First-principles data

formula & system & theory & remark & result \\
\hline
amorphous As30Ge24Te26S20 & - & r²SCAN+rVV10 & a learned potential made the glass & specific mass 4.56 g/cm³ \\
amorphous Sc40O60 & C interstitial defect (C_i), ⟨…⟩ over sites & HSE06 & this method failed its lab check; a learned potential made the glass & (+4/+3) CTL above the VBM 3.71 eV; (+4/+3) CTL below the CBM 1.78 eV; (+3/+2) CTL above the VBM 2.23 eV; (+3/+2) CTL below the CBM 3.25 eV; (+2/+1) CTL above the VBM 3.72 eV; (+2/+1) CTL below the CBM 1.76 eV \\
amorphous Zr33.33O66.67 & Re dopant on a Zr site (Re_Zr), ⟨…⟩ over sites & HSE06 & this method failed its lab check; a learned potential made the glass & (0/-1) CTL above the VBM 4.09 eV; (0/-1) CTL below the CBM 1.12 eV \\
amorphous Ge41Sb7Se28S24 & - & r²SCAN+rVV10 & a learned potential made the glass; its conductivities tend to be high & Cahill minimum lattice thermal conductivity at room temperature 0.37 W/(m K); high-temperature k_min from the Cahill model 0.38 W/(m K); P-wave velocity VP 2.87 km s⁻¹; shear wave velocity 1.58 km s⁻¹ \\
amorphous As14Ge6Te80 & - & a learned potential & - & specific mass 5.568 g/cm³; atomic number density 28.676 atoms/nm³; ⟨r⟩ 2.547 \\
amorphous Si74Y26 oxide & - & r²SCAN+rVV10 & a learned potential made the glass & Cahill minimum lattice thermal conductivity at room temperature 0.97 W/(m K); high-temperature k_min from the Cahill model 1.1 W/(m K); P-wave velocity VP 5.43 km s⁻¹; shear wave velocity 3.09 km s⁻¹ \\
amorphous Mo50Si50 & - & r2SCAN & a learned potential made the glass; this method failed its lab check & κe + κph at room temperature 3.91 W/(m K); electronic contribution to the thermal conductivity at room temperature 3.25 W/(m K); vibrational contribution to the thermal conductivity at room temperature 0.65 W/(m K) \\
amorphous 52ZnO–28GeO2–20WO3 (mol%) & - & r²SCAN+rVV10 & a learned potential made the glass & electronic dielectric constant 3.59; static dielectric constant 11.6 \\
amorphous Si81Mg14Y5 oxynitride with 39% N & - & r2SCAN & a learned potential made the glass & ΔE_form -2.166 eV atom⁻¹ \\
amorphous Ge12Te88 & - & r²SCAN+rVV10 & a learned potential made the glass & specific mass 5.62 g/cm³ \\
amorphous Sb9Sn6Se85 & - & r²SCAN+rVV10 & a learned potential made the glass & gravimetric density 4.570 g/cm³; elastic modulus (E) 14.638 GPa; mean bond length 2.481 Å; per-atom formation energy -0.024 eV atom⁻¹ \\
amorphous 80Al2O3–12Sc2O3–8La2O3 (mol%) & - & r²SCAN+rVV10 & a learned potential made the glass & phonon heat capacity Cv(100 K) in the harmonic approximation 0.217 J/(g K); phonon heat capacity Cv(150 K) in the harmonic approximation 0.364 J/(g K); phonon heat capacity Cv(200 K) in the harmonic approximation 0.490 J/(g K); phonon heat capacity Cv(250 K) in the harmonic approximation 0.593 J/(g K); phonon heat capacity Cv(300 K) in the harmonic approximation 0.673 J/(g K); phonon heat capacity Cv(400 K) in the harmonic approximation 0.783 J/(g K) \\
amorphous C61H39 (mass density 1.654 g cm⁻³) & - & r²SCAN+rVV10 & a learned potential made the glass & elastic modulus (E) 85.341 GPa; ⟨CN⟩ 3.234; mean bond length 1.437 Å; per-atom formation energy 0.126 eV atom⁻¹; pressure (−Tr(σ)/3) 2.464 GPa \\
amorphous As49Te30Se21 & - & r²SCAN+rVV10 & a learned potential made the glass; this method failed its lab check; its conductivities tend to be low & AF thermal conductivity at 600 K 0.131 W/(m K) \\
amorphous Ge44Se35Te21 & - & r2SCAN & a learned potential made the glass & static dielectric constant 21.252 \\
amorphous In61Ga39 oxide & - & r²SCAN+rVV10 & a learned potential made the glass; this method failed its lab check; its conductivities tend to be low & AF thermal conductivity at 100 K 0.453 W/(m K); AF thermal conductivity at 150 K 0.594 W/(m K); AF thermal conductivity at 200 K 0.691 W/(m K); AF thermal conductivity at 250 K 0.757 W/(m K); AF thermal conductivity at 400 K 0.858 W/(m K); AF thermal conductivity at 500 K 0.888 W/(m K) \\
amorphous Hf51Si49 oxynitride with 20% N & - & r²SCAN with HSE06's shift & a learned potential made the glass & calculated Tauc optical gap 4.498 eV; optical constant n at 633 nm 1.934 \\
amorphous Si0.63B0.37O0.691N0.749 & - & r²SCAN+rVV10 & a learned potential made the glass & mean Born effective charge of boron 2.03 e; mean Born effective charge of nitrogen -2.07 e; mean Born effective charge of oxygen -1.80 e; mean Born effective charge of silicon 3.26 e \\
amorphous Ge27Se56Te17 & - & r²SCAN with HSE06's shift & a learned potential made the glass; this method failed a lab check: Tauc gap, between like materials & calculated Tauc optical gap 1.358 eV \\
amorphous 80Al2O3–20P2O5 (mol%) & - & r²SCAN+rVV10 & a learned potential made the glass & mean Born effective charge of aluminum 2.74 e; mean Born effective charge of oxygen -1.70 e; mean Born effective charge of phosphorus 3.52 e \\
amorphous Al0.55Hf0.45O1.255N0.314 & - & r²SCAN+rVV10 & a learned potential made the glass & gravimetric density 6.587 g/cm³; elastic modulus (E) 162.018 GPa; average cation coordination number 5.171; mean bond length 1.982 Å; per-atom formation energy -3.015 eV atom⁻¹ \\
amorphous 27.4Ta2O5–48.4ZrO2–24.2TiO2 (mol%) & - & r²SCAN+rVV10 & a learned potential made the glass & phonon heat capacity Cv(100 K) in the harmonic approximation 0.152 J/(g K); phonon heat capacity Cv(150 K) in the harmonic approximation 0.232 J/(g K); phonon heat capacity Cv(200 K) in the harmonic approximation 0.295 J/(g K); phonon heat capacity Cv(250 K) in the harmonic approximation 0.343 J/(g K); phonon heat capacity Cv(300 K) in the harmonic approximation 0.378 J/(g K); phonon heat capacity Cv(400 K) in the harmonic approximation 0.424 J/(g K) \\
amorphous B29N25H23Si23 (mass density 1.845 g cm⁻³) & - & r²SCAN+rVV10 & a learned potential made the glass; this method failed its lab check; its conductivities tend to be low & AF thermal conductivity at 100 K 0.329 W/(m K); AF thermal conductivity at 150 K 0.466 W/(m K); AF thermal conductivity at 200 K 0.569 W/(m K); AF thermal conductivity at 250 K 0.647 W/(m K); AF thermal conductivity at 400 K 0.795 W/(m K); AF thermal conductivity at 500 K 0.851 W/(m K) \\
amorphous As16Sb13S59.6Te11.4 & - & a learned potential & - & specific mass 3.660 g/cm³; atomic number density 35.876 atoms/nm³ \\